We ran transition-state theory on optB88-vdW//r2SCAN+rVV10 on the reaction Ru(cymene)(chd·H)* + H2 → RuH(cymene)* + chd·H2 on amorphous HfO2 with 6.7 OH per nm², functionalized through O-H* + Ru(cymene)(chd) → O-Ru(cymene)(chd·H)*, chd = cyclohexadiene (1.19 nm² surface unit cell, gas-phase pressure of 10 Pa) (remark: not checked against measurements; a lower path may exist; an unconfirmed saddle; one patch of a glass that a learned potential made; with estimated vibrations) and found that its Arrhenius activation energy of the reaction from the adsorbed state (250 °C) is 1.23 eV, its log10 of the rate constant of the reaction from the adsorbed state in s⁻¹ (250 °C) is 0.7 and its log10 of the reaction probability per collision (250 °C) is -13.6. We ran transition-state theory on rev-vdW-DF2//r2SCAN+rVV10 on the reaction C2H5* + H2 → C2H6 + H* at a full inhibitor layer of iodoethane (bound by EtI → C2H5* + I*; 1.7 per nm²) on clean TiN(100) (1.78 nm² surface unit cell, gas-phase pressure of 10 Pa) (remark: r2SCAN+rVV10 missed its lab check on layers' densities and losses) and found that its Arrhenius activation energy of the reaction from the adsorbed state (250 °C) is 0.61 eV, its log10 of the rate constant of the reaction from the adsorbed state in s⁻¹ (250 °C) is 6.0, its log10 of the reverse rate constant in s⁻¹ (250 °C) is 3.8, its Arrhenius activation energy of desorption of the gaseous product (250 °C) is 0.37 eV, its log10 of the rate constant of desorption of the gaseous product in s⁻¹ (250 °C) is 11.8 and its log10 of the reaction probability per collision (250 °C) is -7.6. We ran transition-state theory on optB88-vdW//r2SCAN+rVV10 on the reaction Ru(EtCp)2 → C14H17Ru* + H* (by C-H scission; Ru(EtCp)2 = bis(ethylcyclopentadienyl)ruthenium) at a full inhibitor layer of aniline (bound by aniline → C6H6N* + ½ H2; 4.3 per nm²) on clean NiAl(110) (0.92 nm² surface unit cell, gas-phase pressure of 10 Pa) (remark: not checked against measurements; from a constrained structure, not a true saddle; with estimated vibrations) and found that its Arrhenius activation energy of the reaction from the adsorbed state (250 °C) is 3.87 eV, its log10 of the rate constant of the reaction from the adsorbed state in s⁻¹ (250 °C) is -23.3 and its log10 of the reaction probability per collision (250 °C) is -32.8. When the reaction O-[C3H9Si]* + Si(NCO)4 → O-Si(NCO)3* + [C3H9Si]NCO at a full inhibitor layer of (dimethylamino)trimethylsilane (bound by SiMe3(NMe2) + H* → SiC3H9* + C2H7N; 2.8 per nm²) on amorphous SiO2 with 4.1 OH per 100 Å² of surface (1.45 nm² surface unit cell, gas-phase pressure of 10 Pa) is calculated with transition-state theory on rev-vdW-DF2//r2SCAN+rVV10 (remark: not checked against measurements; an unconfirmed saddle; one patch of a glass that a learned potential made; the slab has a lower form; with estimated vibrations), the Arrhenius activation energy of the reaction from the adsorbed state (250 °C) is 2.37 eV, the log10 of the rate constant of the reaction from the adsorbed state in s⁻¹ (250 °C) is -12.8, the log10 of the reverse rate constant in s⁻¹ (250 °C) is -10.6 and the log10 of the reaction probability per collision (250 °C) is -25.9. When the reaction SiH2(NEt2)2 → C8H21N2Si* + H* (by C-H scission; SiH2(NEt2)2 = bis(diethylamino)silane) at a full inhibitor layer of butanethiol (bound by BuSH → C4H9S* + ½ H2; 5.7 per nm²) on bare Ru(0001) (1.57 nm² cell, gas at 10 Pa) is calculated with transition-state theory on rev-vdW-DF2//r2SCAN+rVV10 (remark: not checked against measurements; a higher saddle may lie on the way; an unconfirmed saddle; the inhibitors move aside, over an unknown barrier; with estimated vibrations), the Arrhenius activation energy of the reaction from the adsorbed state (250 °C) is 3.04 eV, the log10 of the rate constant of the reaction from the adsorbed state in s⁻¹ (250 °C) is -17.8, the log10 of the reverse rate constant in s⁻¹ (250 °C) is 9.8 and the log10 of the reaction probability per collision (250 °C) is -32.7. When the reaction MoH2(PhEt)* + H2 → MoH3(PhEt·H)* on Si(100)-(2×1), with one H on each dimer atom, carrying the product of Mo(PhEt)2 → Mo(PhEt)* + PhEt (with further changes of bonds) (1.18 nm² surface unit cell, gas-phase pressure of 10 Pa) is calculated with transition-state theory on r2SCAN+rVV10 (remark: not checked against measurements; a lower path may exist; the precursor's own reaction is doubtful), the Arrhenius activation energy of the reaction from the adsorbed state (250 °C) is 1.48 eV, the log10 of the prefactor of the reaction from the adsorbed state in s⁻¹ (250 °C) is 10.5, the log10 of the rate constant of the reaction from the adsorbed state in s⁻¹ (250 °C) is -3.7, the log10 of the reverse rate constant in s⁻¹ (250 °C) is 3.7 and the log10 of the forward rate per site in s⁻¹, ignoring the reverse reaction (250 °C) is -12.0. When the reaction [C4H9S]* + HfCpCl3 → Cl* + [C4H9S]Hf(C5H5)Cl2 (HfCpCl3 = trichloro(cyclopentadienyl)hafnium) at a full inhibitor layer of butanethiol (bound by BuSH → C4H9S* + ½ H2; 6.1 per nm²) on clean W(110) (1.48 nm² surface unit cell, gas-phase pressure of 10 Pa) is calculated with transition-state theory on r2SCAN+rVV10 (remark: not checked against measurements; an inhibitor lifts off the surface, over an unknown barrier; from a constrained structure, not a true saddle; includes a rearrangement of the surface; the top may be a constrained point on the way into the layer; with estimated vibrations), the Arrhenius activation energy of the reaction from the adsorbed state (250 °C) is 2.99 eV, the log10 of the prefactor of the reaction from the adsorbed state in s⁻¹ (250 °C) is 12.2, the log10 of the rate constant of the reaction from the adsorbed state in s⁻¹ (250 °C) is -16.6 and the log10 of the reaction probability per collision (250 °C) is -32.4. When the reaction Mo(PhEt)(PhEt·H)* + H2 → MoH(PhEt)* + PhEt·H2 on amorphous Al2O3 with adsorbed O-Mo(PhEt)(PhEt·H)* (OH density 7.2 per nm²) from the addition of bis(ethylbenzene)molybdenum to O-H* with no gas-phase byproduct (2.22 nm² surface unit cell, gas-phase pressure of 10 Pa) is calculated with transition-state theory on r2SCAN+rVV10 (remark: not checked against measurements; a lower path may exist; a spin crossing wasn't calculated; a structure isn't fully relaxed; an unconfirmed saddle; its electronic state is in doubt; one patch of a glass that a learned potential made; the saddle may be that of another motion; the slab has a lower form; with estimated vibrations), the Arrhenius activation energy of the reaction from the adsorbed state (250 °C) is 1.31 eV, the log10 of the prefactor of the reaction from the adsorbed state in s⁻¹ (250 °C) is 11.9, the log10 of the rate constant of the reaction from the adsorbed state in s⁻¹ (250 °C) is -0.7, the log10 of the reverse rate constant in s⁻¹ (250 °C) is 9.5 and the log10 of the reaction probability per collision (250 °C) is -14.6.